1. lithium nickel aluminum oxide LiNi3AlO5 (space group C2/m, no. 12): r2SCAN+U magnetization M 0.00 Bohr magnetons per atom